With r²SCAN+rVV10, we obtain for KCuPuTeS₂ (P2₁/m, no. 11) a cell volume per atom of 26.4 Å³ per atom.